## amorphous SiO2 film surface with an areal OH density of 4.1/nm², Ge2H6 adsorbed, 1.45 nm² cell, gas at 10 Pa
transition-state theory on HSE06-D3(BJ)//r2SCAN+rVV10 results
remark: not checked against measurements; one patch of a glass that a learned potential made; the slab has a lower form
log10 θeq of the intact molecule at 250 °C, neglecting reactions: -5.7

## amorphous Si3N4 with 4.3 NH2 and 4.3 NH per nm², butylsilane adsorbed, 1.16 nm² cell, gas at 10 Pa
transition-state theory on ωB97M-V//r2SCAN+rVV10 results
remark: not checked against measurements; one patch of a glass that a learned potential made; the slab has a lower form
log10 θeq of the intact molecule at 250 °C, neglecting reactions: -6.6